Q: What does SevenNet-0 (machine-learned potential) give for Ag2 Pb1 S4 Zn1 [I-4, no. 82]?
A: The polycrystalline shear modulus in the Voigt-Reuss-Hill approximation is 6.54 GPa, the E_VRH is 18.86 GPa, the second-order elastic constant C11 is 57.76 GPa, the second-order elastic constant C12 is 52.40 GPa, the second-order elastic constant C13 is 52.31 GPa and the second-order elastic constant C33 is 65.28 GPa.